Computed values

We ran PBEsol ΔSCF on r2SCAN+rVV10 geometries on a surface W atom (bonded to 10 W, and to O and 2 N of the adsorbate; 0.1 Å above the adsorbate-free surface's top heavy atom) beside intact adsorbed N2O on bare W(110) (coverage 0.88 per nm²) (remark: its lab check passed, but had no case like this; at best metastable, as a reacted form is lower) and found that its core-level W 4f7/2 binding energy (from the Fermi level, calibrated to one measured line) is 31.68 eV and its core-level W 4f7/2 binding-energy shift (relative to the substrate's own line) is 0.29 eV.